{"formula": "amorphous SiO2 film surface with an areal OH density of 4.1/nm²", "case": "MoCl5 adsorbed on a full inhibitor layer of phenol (bound by phenol + OH* → C6H5O* + H2O; 4.1 per nm²), less one molecule per cell,, 1.45 nm² supercell", "xc": "transition-state theory on HSE06-D3(BJ)//r2SCAN+rVV10", "remark": "not checked against measurements; one patch of a glass that a learned potential made; the slab has a lower form; with estimated vibrations", "Arrhenius E_des for intact molecular desorption at 400 °C [eV]": 0.66, "log10 of the rate coefficient for molecular desorption in s⁻¹ at 250 °C": 10.1, "log10 of the rate coefficient for molecular desorption in s⁻¹ at 400 °C": 11.6, "log10 of the rate coefficient for molecular desorption in s⁻¹ at 550 °C": 12.5}
{"formula": "OH-passivated 4H-SiC(0001) (one Si–OH bond per topmost Si)", "case": "reaction O-H* + HfCp(NMe2)3 → O-Hf(C5H5)(NMe2)2* + HNMe2 (HfCp(NMe2)3 = (cyclopentadienyl)tris(dimethylamido)hafnium), A = 0.98 nm², P = 10 Pa", "xc": "transition-state theory on HSE06-D3(BJ)//r2SCAN+rVV10", "remark": "r2SCAN+rVV10 missed its lab check on sticking probabilities; a higher saddle may lie on the way; on the hexagonally stacked one of this polytype's two terraces", "Arrhenius activation energy at 250 °C, relative to the adsorbed state [eV]": 0.15, "log10 of the surface reaction rate constant relative to the adsorbed state, k in s⁻¹, T = 250 °C": 10.1, "log10 γ (γ = reaction probability per collision) at 250 °C": -2.5}
{"formula": "pristine Rh(111)", "case": "reaction Ru(EtCp)2 → C14H17Ru* + H* (by C-H scission; Ru(EtCp)2 = bis(ethylcyclopentadienyl)ruthenium), A = 0.99 nm², P = 10 Pa", "xc": "transition-state theory on optB88-vdW//r2SCAN+rVV10", "remark": "r2SCAN+rVV10 missed its lab check on sticking probabilities; a higher saddle may lie on the way; crowded by its periodic images; its electronic state is in doubt; r2SCAN+rVV10's magnetism here may be an artefact; the adsorbed molecule has a nearly broken bond; with estimated vibrations", "Arrhenius activation energy at 250 °C, relative to the adsorbed state [eV]": 0.86, "log10 of the surface reaction rate constant relative to the adsorbed state, k in s⁻¹, T = 250 °C": 4.9}
{"formula": "TiN(111):F (one F in each N site of the next layer to grow)", "case": "reaction F* + MoCl5 → Cl* + MoFCl4, A = 0.93 nm², P = 10 Pa", "xc": "transition-state theory on rev-vdW-DF2//r2SCAN+rVV10", "remark": "this method missed its lab check on sticking probabilities; an approximate top, which may be no true saddle; with estimated vibrations", "Arrhenius activation energy at 250 °C, relative to the adsorbed state [eV]": 1.21, "log10 of the surface reaction rate constant relative to the adsorbed state, k in s⁻¹, T = 250 °C": 0.1, "common logarithm of the rate coefficient for the reverse process (per second) at 250 °C": 1.2, "log10 γ (γ = reaction probability per collision) at 250 °C": -12.5}